Formula & System & Method & Remark & Result \\
\hline
melt-quenched amorphous InGaZnO4 (quench rate 270 K/ps) & O atom (bonded to 2 In, 1 Ga and 1 Zn; 3.66 Å from the defect) at interstitial H (charge -1; as a hydroxyl; nearest metals Ga at 2.5 Å, Ga at 2.6 Å, Zn at 2.6 Å, Ga at 2.8 Å and Zn at 2.9 Å) & r²SCAN & such values missed their lab check; a learned potential made the glass; it may ionize in a larger cell; metals trap two of the electrons, and in HSE06 such forms are almost never as stable as charge +1 & NQCC C_Q for ¹⁷O -2.18 MHz; ηQ 0.88 \\
amorphous In-Ga-Zn oxide (In:Ga:Zn = 1:3:2) & O atom (bonded to 1 In and 2 Ga; 2.73 Å from the defect) at an O vacancy holding two H (charge +2; as one H on metal and a hydroxyl; the missing O was bonded to 2 In, 1 Ga and 1 Zn; nearest metals Ga at 1.7 Å, In at 2.2 Å, Zn at 2.6 Å, In at 2.7 Å and Ga at 3.7 Å) & LAK on r2SCAN geometries & such values missed their lab check; a learned potential made the glass & NQCC C_Q for ¹⁷O 3.65 MHz \\
amorphous In-Ga-Zn oxide (In:Ga:Zn = 2:1:1) & O atom (bonded to 1 Ga and 2 Zn at 1.85 to 2.00 Å), defect-free, quenched sample 2 & HSE06 on r2SCAN geometries & such values missed their lab check; a learned potential made the glass & NQCC C_Q for ¹⁷O 5.92 MHz \\
amorphous indium gallium zinc oxide with an atomic ratio of In:Ga:Zn = 3:1:2 & O atom (bonded to 4 In at 2.13 to 2.39 Å), defect-free, quenched sample 1 & r2SCAN with semicore states & such values missed their lab check; a learned potential made the glass & NQCC C_Q for ¹⁷O -2.11 MHz \\